Q: What does r2SCAN give for C3Cu2S3 (space group P-1, triclinic)?
A: The formation energy is 0.03 eV per atom.

In experiments on SiO2 (amorphous, fused silica), the band gap is 8.9 eV.
Task: estimate the HSE06 result for SiO2 (silica) (space group I4/m, tetragonal).
Answer: calculated bandgap energy 7.32 eV

Q: What does r2SCAN give for intermetallic ErRe2 (space group P6_3/mmc, hexagonal)?
A: The formation energy is -0.32 eV per atom.

Task: estimate the r2SCAN result for a (10-10) slab of calcium thorium germanide (Ca4ThGe3) (space group P-31m, trigonal).
Answer: specific surface energy 0.91 J/m^2

Task: estimate the HSE06 result for lithium hafnium oxide (Li8HfO6) (space group P6_3cm, hexagonal).
Answer: calculated Eg^dir 5.72 eV

Q: What does r2SCAN give for a (100) slab of zinc platinum oxide (Zn6PtO8) (space group C2/m, monoclinic)?
A: The specific surface energy is 0.78 J/m^2.

Task: estimate the r2SCANh result for Ca8CsGa9O42Si6Ta2Te (space group P1, triclinic).
Answer: formation energy -2.74 eV per atom

Task: estimate the r2SCAN result for samarium rhenium oxide (Sm3Re2O9) (space group P-1, triclinic).
Answer: formation energy -2.87 eV per atom

Task: estimate the learned potential, on a structure that it relaxed and DFT didn't result for a (010) slab of manganese osmium silicide (Mn2Os3Si) (space group Immm, orthorhombic) (slab: large).
Answer: E_ads(N) from an ML potential on its own relaxed geometry without DFT relaxation -1.05 eV, E_ads(O) from an ML potential on its own relaxed geometry without DFT relaxation -0.23 eV and MLIP-predicted adsorption energy difference (N minus O) at the MLIP-optimized geometry without DFT reoptimization -0.82 eV

Q: What does r2SCAN+rVV10 give for Rb2HgF4 (space group Cmce)?
A: The average volume per atom is 20.0 Å³ per atom.

Q: What does r2SCAN+U give for FeGaV2O8 (space group C2/m)?
A: The calculated Eg^dir is 2.65 eV.

Task: estimate the r2SCAN result for Si5O4N4 (space group Pmn21).
Answer: magnetic moment 0.00 μB per atom

Task: estimate the r2SCAN result for C32Co8CuLi7O32 (space group P-43m, cubic).
Answer: magnetic moment 0.00 μB per atom

Task: estimate the PET-MAD, on structures that it relaxed and DFT didn't result for a (10-10) slab of indium molybdenum telluride (InMo3Te3) (space group P6_3/m, hexagonal) (remark: on (10−10), nearest to In and Te).
Answer: Ea(H2O(g) dissociative adsorption, MLIP//MLIP) 1.23 eV, dissociation barrier of adsorbed H2O (MLIP, on MLIP-relaxed structures) 1.48 eV, transition-state energy ETS for dissociative adsorption of H2O (ML force field for both relaxation and energies) 1.23 eV and MLIP energy of adjacent coadsorbed H2O fragments (MLIP-relaxed structures) 1.16 eV

Q: What does r2SCAN give for gadolinium manganese oxide (Gd15MnO24) (space group C2, monoclinic)?
A: The calculated density is 7.50 g/cc, the energy above the convex hull of competing phases is 45 meV per atom and the cohesive energy is 6.88 eV per atom.

Q: What does r2SCAN+U give for Ni2O8Te3 (space group C2/c, monoclinic)?
A: The formation energy is -1.23 eV per atom.

Q: What does r2SCAN+rVV10 give for YB3O6 (yttrium metaborate) (space group P2_1/c, monoclinic)?
A: The magnetic moment is 0.00 μB per atom.

Task: estimate the r2SCAN result for the (112) surface of Gd2Zr2O7 (space group Amm2).
Answer: specific surface energy 1.25 J/m^2

Task: estimate the r2SCAN+rVV10 result for the (111) surface of CuGaCOCl4 (space group P-1) (remark: perhaps lowered by a distortion).
Answer: specific surface energy 0.20 J/m^2

Q: What does r2SCAN give for intermetallic Ir6ZnAl5 (space group Cmmm, orthorhombic)?
A: The DOS at EF is 0.10 per eV per atom.

Task: estimate the r2SCAN+rVV10 result for chalcopyrite In0.5Ga0.5As.
Answer: magnetic moment 0.00 μB per atom

Task: estimate the r2SCAN+rVV10 result for alpha-indium(I) chloride (space group P2_13, cubic).
Answer: bulk modulus K 20 GPa

Task: estimate the r2SCAN result for hafnium thallium boride (Hf2TlB3) (space group P-3m1, trigonal).
Answer: formation energy -0.74 eV per atom

Task: estimate the r2SCAN result for O8P2RbTa (space group P-3, trigonal).
Answer: formation energy -2.67 eV per atom